{"formula": "a-Al₂O₃ slab with 7.2 surface OH per nm²", "case": "reaction O-H* + MoO2Cl2 → O-MoO2Cl* + HCl at a full inhibitor layer of acetic acid (bound by AcOH + OH* → C2H3O2* + H2O; 5.4 per nm²), 1.11 nm² slab cell, gas phase at 10 Pa", "xc": "transition-state theory on r2SCAN+rVV10", "remark": "not checked against measurements; one patch of a glass that a learned potential made; the reference layer relaxed to a lower form; the slab has a lower form; with estimated vibrations", "log10 of the frequency factor for reaction of the adsorbed molecule in s⁻¹ at 400 °C": 13.2}
{"formula": "Zr(NMe2)4 adsorbed on α-cristobalite SiO2(101) with 4.9 Si-CH3 per nm²", "case": "coverage 0.61 per nm², intact", "xc": "HSE06-D3//r2SCAN+rVV10", "remark": "not checked against measurements", "E_ad (negative values indicate attraction to the surface) [eV]": -0.67}
{"formula": "InGaZnO₄ (amorphous, quench rate = 3 K/ps)", "case": "O atom (bonded to 2 In and 1 Ga; 2.75 Å from the defect) at interstitial H (charge -1; as H on metal; nearest metals In at 1.8 Å, Ga at 2.7 Å, Zn at 2.9 Å, Ga at 2.9 Å and In at 2.9 Å)", "xc": "HSE06 on r2SCAN geometries", "remark": "such values missed their lab check; a learned potential made the glass; usually not the lowest form at this charge; includes a lasting rearrangement of the glass", "C_Q(¹⁷O) [MHz]": 4.86}
{"formula": "the gas-phase dissociation SiBr2⁻ → SiBr + Br⁻", "xc": "ωB97M-V//ωB97X-D3(BJ)", "remark": "not checked against measurements", "D(0 K) [eV]": 1.82}